First-principles data

Task: estimate the CCSD(T)//ωB97X-D3(BJ) result for the ionizing electron–CH$_{3}$CHF$_{2}$ collision producing CHF$_{2}$ + CH$_{3}$⁺ + 2e in the gas phase (parent molecule: 1,1-difluoroethane).
Answer: thermochemical onset at 0 K 13.92 eV

Q: What does DFT (r2SCAN) give for an O atom (bonded to 1 In, 1 Ga and 1 Zn; 3.35 Å from the defect) at interstitial H (charge +1; as a hydroxyl; nearest metals Ga at 2.4 Å, Ga at 2.4 Å, Ga at 2.7 Å, Ga at 2.8 Å and Ga at 3.2 Å) in a-InGaZnO (In:Ga:Zn = 1:2:1) (remark: not checked against measurements; a learned potential made the glass; includes a lasting rearrangement of the glass; without the cell's charged background, about 0.2 eV higher per unit of positive charge; with the core hole its sign may differ)?
A: The O 1s BE shift (initial state only) vs. mean O BE of the defect-free film is -0.45 eV and the initial-state ΔBE(O 1s) vs. the same atom without the defect is 0.26 eV.

Task: estimate the hybrid DFT (HSE06) result for C at the N position complexed with the N vacancy ($\mathrm{C_{N}}$–$\mathrm{V_{N}}$) in beta-trisilicon tetranitride (charge -1, spin 1/2, on the N site with 3 Si at a mean 1.73 Å and the N site with 3 Si at a mean 1.74 Å, about Cs symmetry, nucleus: N with 3 Si at 1.72 to 1.77 Å, 4.22 Å from the atom with the most spin, mean of 2 alike).
Answer: PAW-sphere p spin population of the atom 0.014 electrons

Q: What does DFT (r2SCAN) give for a Ga atom (neighbours O at 1.82, 1.86, 1.89 and 1.93 Å; nearest metal Zn at 3.27 Å; 2.43 Å from the defect) at interstitial H (charge +1; as a hydroxyl; nearest metals Ga at 2.4 Å, In at 2.6 Å, In at 2.8 Å, Zn at 2.9 Å and Ga at 3.1 Å) in non-crystalline InGaZnO$_{4}$ formed by cooling at 270 kelvin per picosecond (remark: not checked against measurements; a learned potential made the glass; without the cell's charged background, about 0.2 eV higher per unit of positive charge; with the core hole its sign may differ)?
A: The Ga 1s BE shift (initial state only) vs. mean Ga BE of the defect-free film is 0.22 eV and the initial-state ΔBE(Ga 1s) vs. the same atom without the defect is 0.40 eV.

Task: estimate the LAK on r2SCAN geometries result for an O atom (bonded to 1 In, 1 Ga and 1 Zn; 2.86 Å from the defect) at an O vacancy (charge 0; the missing O was bonded to 3 Ga; nearest metals Ga at 1.4 Å, Ga at 1.6 Å, Ga at 3.3 Å, Zn at 3.3 Å and Zn at 3.3 Å) in a-InGaZnO (In:Ga:Zn = 1:3:2) (remark: such values missed their lab check; a learned potential made the glass).
Answer: ¹⁷O quadrupole coupling constant (C_Q) 3.64 MHz

Task: estimate the r2SCAN+rVV10 result for a free-standing HfO$_{2}$ slab (parent phase: tetragonal P42/nmc, orientation: (001), cation layers: 2) (hkl for a 3.6 × 3.6 × 5.2 Å cell, adsorbate-free, in-plane cell optimized, symmetry enforced, areas quoted as cleaved) (remark: the same calculation in HSE06 missed its lab check; keeps its phase only while its symmetry is held; the k-mesh can miss a band edge).
Answer: IP (bulk VBM, average of both sides) 8.10 eV

Q: What does rev-vdW-DF2//r2SCAN+rVV10 give for the reaction H(g) → H(surface) on initially clean Ni(100) after adsorption of 25.0 H atoms per nm² (A = 0.96 nm² per surface cell) (remark: r2SCAN+rVV10 missed its lab check; a rebuilt layer, which a real surface needn't reach; its electronic state is in doubt)?
A: The coverage-averaged reaction energy, 0 → this coverage is -2.77 eV.

Q: What does HISS give for H_i in a-In-Ga-Zn-O (In:Ga:Zn = 1:1:2) (162-atom model no. 1, E$_{F}$ = E$_{CBM}$, chemical potential from ½H$_{2}$) (remark: a learned potential made the glass; the activation energy is too high, to judge by measurements)?
A: The combined formation (lowest) and long-range migration energy, E$_{f}$ + E$_{b}$, in the +1 charge state is 0.70 eV.

Q: What does PBEsol ΔSCF on r2SCAN+rVV10 geometries give for an N atom (in C6H6N; bonded to H and C, and to 2 Al of the surface; donating 2 H bonds to O) of the adsorbed product of the step OH* + aniline → NHPh* + H2O on surface-hydroxylated (0001) α-Al$_{2}$O$_{3}$ (areal density of bridging OH = 15.3 nm⁻²) (adsorbed at an areal density of 0.73/nm²) (remark: the product may have lower forms)?
A: The N 1s core ionization energy (relative to the vacuum level of the surface with no adsorbate, calibrated using one experimental peak) is 401.64 eV.

Task: estimate the rev-vdW-DF2//r2SCAN+rVV10 result for O-covered NiAl(110) at a coverage of 8.7 O atoms/nm², starting from the clean surface (A = 0.92 nm² per surface cell) (remark: a rebuilt layer, which a real surface needn't reach; r2SCAN+rVV10 missed its lab check on level shifts; r2SCAN+rVV10's magnetism here may be an artefact).
Answer: vacuum level relative to the Fermi level 5.32 eV and work function change upon surface modification 0.43 eV

Task: estimate the scalar-relativistic LDA result for the Mn–Sb pair (neutral atoms, isolated) (b = 0 trajectory on the lowest electronic state found, as a function of relative translational energy) (remark: not checked against measurements).
Answer: classical turning point at 1 eV 1.855 Å, classical turning point at 3 eV 1.766 Å, classical turning point at 10 eV 1.598 Å, classical turning point at 30 eV 1.379 Å, classical turning point at 100 eV 1.107 Å and classical turning point at 300 eV 0.854 Å

Task: estimate the rev-vdW-DF2 on r2SCAN+rVV10 geometries result for the reaction Hf-O + H2 → Hf-H + H-O of one molecule with one Hf-O bond in HfSiO$_{4}$ (amorphous) (at one 1.94 Å bond selected for low transition-state and product energies, attacked Hf coordinated by 7 O, leaving O by 2 Hf, Hf–O–Hf angle 122°) (remark: the same calculation in r2SCAN+rVV10 missed its lab check on reaction energies; a learned potential made the glass; other bonds change too; the search is unsure in glasses with a metal; the attacked bond doesn't fully break).
Answer: ΔE$_{r}$ with respect to the isolated gas molecule and the empty glass host (exothermic if < 0) 0.23 eV

Task: estimate the r2SCAN molecular dynamics result for one impact of a neutral 35 eV Ar atom on clean W(110) (normally incident on a substrate at 0 K, aimed 0.1 Å off the outermost tungsten atom, along a line 0.10 Å from top-layer tungsten and 1.48 Å from tungsten 2.1 Å beneath the top, depths from the outermost substrate atom, negative on the vacuum side) (remark: one trajectory, not a mean).
Answer: depth of the projectile at t = 33 fs -1.71 Å, depth of the projectile at t = 40.4 fs -2.36 Å, depth of the projectile at t = 47.6 fs -3.00 Å and depth of the projectile at t = 54.7 fs -3.64 Å

Q: What does RPBE give for Cu substituting for Al at the metastable form of the coincidence interface of RuAl(110) with O-terminated α-quartz SiO2(0001) (one solute atom per 1.26 nm², matched at 10:6 surface cells, rotated by 0°, SiO2 strained by 1.1% and -1%) (remark: not checked against measurements; an idealized interface, with no sites tried inside the SiO2; the partner has distorted; the clean interface may be only metastable; the host has moments that may be an artifact; the interface was relaxed in a higher electronic state)?
A: The solute segregation energy to the energetically preferred site from a substitutional site in bulk RuAl (negative if bound) is -0.85 eV.

Q: What does DFT (LDA) give for wurtzite-type Al$_{0.67}$Sc$_{0.33}$N with gallium substituted on 8.33% of the cation sites ((0001) growth plane, -3% biaxial strain, one quasi-random Al$_{28}$Sc$_{16}$Ga$_{4}$N$_{48}$ simulation cell, free of domain walls) (remark: not checked against measurements)?
A: The elastic constant C$_{11}$ is 328 GPa, the elastic constant C$_{12}$ is 174 GPa, the elastic constant C$_{13}$ is 146 GPa, the elastic constant C$_{33}$ is 282 GPa and the elastic constant C$_{44}$ is 73 GPa.

Q: What does RPBE//rev-vdW-DF2 give for the reaction Si(CH3)2(N(CH3)2)* → Si(CH3)(N(CH3)2)* + CH3* on Mo(110) (remark: not checked against measurements)?
A: The energy change of the surface reaction, each species adsorbed on its own is -0.38 eV.